| formula | space group | system | method | remark | result |
|---|---|---|---|---|---|
| gaseous GeBr3⁺ | - | singlet, cation of: tribromogermyl radical | ωB97X-D3(BJ) | - | Ge partial atomic charge (Hirshfeld) 0.54 e; per-atom Br Hirshfeld charge 0.15 e |
| second transition state in the aqueous cleavage of the Si-N bond of Si(NHSiH3)(OSiH3)(OH)-NHSiH3 (a cluster model of silicon oxynitride) by water | - | 3 further explicit waters, in pure water, associative path; at this point: H transfer | B3LYP-D4/C-PCM | - | length of the Si–N bond to the leaving group 1.808 angstrom; modulus of the imaginary frequency ω_i 425 cm-1 |
| bare Mo(110) | - | reaction HfCp(NMe2)3 → Hf(NMe2)3* + C5H5* (HfCp(NMe2)3 = (cyclopentadienyl)tris(dimethylamido)hafnium), 1.12 nm² cell | RPBE//r2SCAN+rVV10 | not checked against measurements | adsorbed-product state energy with respect to the isolated reactants -0.22 eV |
| amorphous Si3N4 with 4.3 NH2 and 4.3 NH per nm² | - | reaction N-H* + Ru(EtCp)2 → N-Ru(EtCp)* + EtCpH (Ru(EtCp)2 = bis(ethylcyclopentadienyl)ruthenium) at a full inhibitor layer of CF3COOH (bound by CF3COOH + NH2* → C2O2F3* + NH3; 3.4 per nm²), less one molecule per cell,, 1.16 nm² cell, gas at 10 Pa | transition-state theory on optB88-vdW//r2SCAN+rVV10 | not checked against measurements; its edge-sharing tetrahedra may be unusually reactive; one patch of a glass that a learned potential made; the slab has a lower form; with estimated vibrations | activation energy for reaction out of the adsorbed state from the Arrhenius equation at 250 °C 2.77 eV; lg(k/s⁻¹) for the reaction starting from the adsorbed state, 250 °C -13.7; log10 of the reverse rate constant in s⁻¹ at 250 °C 7.8; Arrhenius activation energy for desorption of the gaseous product at 250 °C 0.90 eV; decadic logarithm of the rate constant for release of the gaseous product from the surface in s⁻¹ at 250 °C 9.8; log10 of the reactive sticking coefficient at 250 °C -22.2 |
| Ru(0001) with 4.0 Cl per nm² on its terrace | - | etch step *RuCl3 + *Cl → RuCl4(g) (the Ru is an adatom, and takes Cl from the terrace), 1.01 nm² cell | rev-vdW-DF2//r2SCAN+rVV10 | not checked against measurements; a structure isn't fully relaxed; the open-shell product is less sure | energy to desorb the gaseous product 6.05 eV; E_des of the product from its lowest-energy adsorbed state found 6.16 eV |
| SiC | P63mc | interstitial H at the triple Shockley stacking fault (5,3) on (0001), 4H polytype, Zhdanov numbers counted towards the Si face, charge +1, relative to its lowest site in the bulk on the polar fault's lower-energy side | HSE06 on r2SCAN geometries (VASP) | not checked against measurements; a relaxation didn't converge; uncertain by about 0.01 eV from the potential step across the fault | site energy E_site for a position adjacent to 1 C and offset 2.2 Å from the middle of the fault toward the anion-polar face 0.142 eV; site energy E_site for a position adjacent to 1 C and offset 4.7 Å from the middle of the fault toward the anion-polar face 0.075 eV |
| N on O's site in amorphous InGaZnO4 | - | at an O site originally bonded to Zn at 1.96 Å, In at 2.03 Å, In at 2.08 Å | HSE | a learned potential made the glass; not checked against measurements, and a related check on crystals missed; one site in one model | ΔE for filling V_O with ½N2 (q = 0 → -1, E_F = E_CBM, negative if favorable) 1.21 eV; ΔE for filling V_O with ½N2 (q = +2 → -1, E_F = E_CBM, negative if favorable) 1.03 eV |
| polar dissociation of an isolated CoHF molecule to CoH⁺ and F⁻ by electron impact | - | - | CCSD(T)//ωB97X-D3(BJ) | not checked against measurements | reaction threshold energy from thermochemistry at 0 K 9.74 eV |
| aqueous reaction Si(OSiH3)(CH3)2-OSiH3 + H2O (Si–O cleavage, low-k organosilicate cluster model) | - | associative mechanism, in pure water, 3 extra water molecules treated explicitly | ωB97M-V/C-PCM//B3LYP-D4 | this method missed its lab check; in ωB97M-V/SMD it lies below a neighboring minimum, so is no barrier from that side | free energy of the hydrogen-transfer transition state TS2 with respect to the isolated reactants at 25 °C 122.4 kJ/mol; Gibbs free energy of the third transition state (Si–O cleavage with 2 H transfers) relative to the separated reactants at 25 °C 136.7 kJ/mol |
| N2(ads) on F-precovered Ir(211) with an F areal density of 11.0 × 10^14 cm⁻² | - | periodic surface cell of 1.09 square nanometres | rev-vdW-DF2 | this method missed its lab check on clean surfaces; the layer rearranges into a higher form than its reference, and a lower one may exist | E_ads (negative if bound) -0.15 eV; adsorption energy difference from the bare surface (positive if weaker) 0.84 eV |
| gas-phase reaction Cr(CO)5(SMe2) → Cr(CO)4(SMe2) + CO | - | - | a collision-limit estimate on ωB97M(2)//PBE0-D3(BJ) | not checked against measurements | log10 of an upper bound on the high-pressure rate constant in s⁻¹ at 200 °C 0.2; log10 of an upper bound on the high-pressure rate constant in s⁻¹ at 300 °C 3.4; log10 of an upper bound on the high-pressure rate constant in s⁻¹ at 400 °C 5.6 |
| amorphous oxide of In and Zn in the atomic ratio 1:1 | - | In atom (neighbours O at 2.01, 2.07, 2.11 and 2.14 Å; nearest metal In at 3.14 Å; 2.53 Å from the defect) at an O vacancy (charge +1; the missing O was bonded to 3 In and 1 Zn; nearest metals In at 2.1 Å, In at 2.5 Å, Zn at 2.6 Å, In at 2.9 Å and Zn at 3.4 Å) | LAK on r2SCAN geometries | a learned potential made the glass; it may ionize in a larger cell; this form is never the stable one in HSE06 | s-orbital spin population in the atom's PAW sphere 0.007 electrons; p component of the local spin magnetization in the PAW sphere 0.005 electrons; d-projected spin population within the atomic PAW sphere 0.006 electrons |
| an isolated pair of neutral La and Pt atoms | - | lowest electronic state found, spin-unrestricted | scalar-relativistic r2SCAN | - | expectation value of the S² operator with the atoms 0.9 Å apart 0.79; expectation value of the S² operator with the atoms 1 Å apart 0.77; expectation value of the S² operator with the atoms 1.1 Å apart 0.77; expectation value of the S² operator with the atoms 1.2 Å apart 0.77; expectation value of the S² operator with the atoms 1.3 Å apart 0.77; expectation value of the S² operator with the atoms 1.4 Å apart 0.77 |
| amorphous SiO2 with 4.1 OH/nm² | - | reaction [CH3O3S]* + HfCl4 → Cl* + [CH3O3S]HfCl3 at a full inhibitor layer of methanesulfonic acid (bound by MeSO3H + OH* → CH3SO3* + H2O; 3.4 per nm²), 1.45 nm² periodic slab model | HSE06-D3(BJ)//r2SCAN+rVV10 | not checked against measurements; one patch of a glass that a learned potential made; the slab has a lower form | energy of the transition state with respect to the separated reactants -0.09 eV; E_a from the adsorbed state 1.30 eV; adsorbed-product state energy with respect to the isolated reactants -0.95 eV; energy of the separated products relative to the separated reactants 0.48 eV |
| H-transfer step from adsorbed CH3CH2CH3 to the Rh(211) surface, CH3CH2CH3* → CH3CH2CH2* + H* | - | - | RPBE//rev-vdW-DF2 | - | apparent activation energy relative to the gas-phase reactant 0.81 eV |
| interstitial La in amorphous SiOCN containing 11% H | - | charge +1, Fermi level at the gap centre, ⟨lowest-energy site⟩ averaged over the simulation cells | r2SCAN+rVV10 on r2SCAN geometries | not checked against measurements; the glass is a bond-switching model | heat of solution relative to bulk La -2.57 eV; solution energy relative to a free La atom -6.78 eV |
| 2H-MoTe2 (P63/mmc) containing 1.6×10²¹ cm⁻³ substitutional Ta_Mo defects (12.5% of Mo sites) | - | layered bulk, neutral dopants in a periodic supercell, undoped r2SCAN+rVV10 lattice parameters, without SOC | HSE06 on r2SCAN+rVV10 geometries | this method missed its lab check; the sampled k-points may miss some valleys | optical effective mass for the same hole doping modelled by a uniform neutralising background instead of dopants 1.23 mₑ; unscreened plasmon energy of the undoped host at matched hole density in a homogeneous neutralizing background 1.35 eV |
| gaseous HfCl3(StBu) | - | name: (tert-butanethiolato)trichlorohafnium | r2SCAN-D4//ωB97X-D3(BJ) | not checked against measurements | vertical IP 9.12 eV; ionization energy (adiabatic) 8.78 eV; VEA 0.78 eV; adiabatic electron affinity 1.05 eV; anion vertical detachment energy 1.68 eV |
| Co at the coincidence boundary between Ru (0001) and 3C-SiC (111) terminated by Si | - | one solute atom per 0.76 nm², with SiC strained 1.4% and 1.4% to fit a 4:3 surface-cell match at 30° rotation | r²SCAN | not checked against measurements; an idealized interface, with no sites tried inside the SiC | ΔE_seg (free surface) for a solute moving from a bulk Ru substitutional site onto the Ru fracture surface, negative if bound -0.44 eV |
| molybdenum monophosphide (MoP) | P-6m2, No. 187 | freestanding nanowire (growth direction [10-10], diameter 0.81 nm), Mo10P10 per period, 20 atoms in total | RPBE on rescaled r2SCAN geometries | not checked against measurements; partly reconstructed from the ideal cut | energy per atom relative to the bulk crystal at 0 K 0.935 eV/atom; energy relative to bulk, normalised to the nominal surface area (T = 0 K) 2.08 J/m2 |
| the gas-phase dissociative ionization e⁻ + HfCp2Br → HfCp2 + Br⁺ + 2 e⁻ | - | - | B2GP-PLYP-D3(BJ)//ωB97X-D3(BJ) | not checked against measurements; a ground state's spin is unsure | reaction threshold energy from thermochemistry at 0 K 16.58 eV |
| amorphous In-Ga-Zn oxide (In:Ga:Zn = 5:1:6) | - | In atom (bonded to 5 O at 2.04 to 2.28 Å), defect-free, quenched sample 3 | r²SCAN | such values missed their lab check, which had only other elements; a learned potential made the glass | ¹¹⁵In nuclear quadrupole coupling constant (C_Q) -253 MHz; electric-field-gradient (EFG) asymmetry η 0.65 |
| Σ25 (710)[001] symmetric tilt grain boundary in rock-salt TiN | - | - | PBEsol + Landauer transport | the same calculation in r2SCAN missed its lab check on pure metals' clean boundaries | specific resistance (resistance × area) 1.60 fΩ m²; mean probability of electron backscattering at the interface 64.6 %; area-normalized Landauer conductance 0.4039 ×10¹⁵ S/m² |
| aqueous [SbCl4(H2O)]⁻ | - | distorted square pyramidal, singlet | B3LYP-D4/C-PCM with no outer waters | - | O–H distance for the bond involving the most positive hydrogen atom 0.971 angstrom; E_ZPE 70.0 kJ/mol; CN(Sb) 5 |